Simulation summary

perovskite cell of 4 SrTiO3 units with 1 of its titanium atoms replaced by zirconium, (001) film at -2% biaxial strain, space group P4, pseudocubic axes a ≤ b
functional: r2SCAN+rVV10
remark: this method missed its lab check; for one orientation of the dopants; the cell is polar, so this may be a frozen ferroelectric's response; r2SCAN+rVV10 missed a lab check of how strain shifts anatase's soft mode; omits the quantum motion that keeps real SrTiO3 non-polar
frequency of the a-polarised soft phonon: 113 cm^-1
frequency of the b-polarised soft phonon: 113 cm^-1
soft-mode frequency (E ∥ c): 169 cm^-1
fractional soft-mode contribution to ε_ion along a: 0.14
soft-mode fraction of the ionic dielectric constant along b: 0.14
soft-mode fraction of the ionic dielectric constant along c: 0.41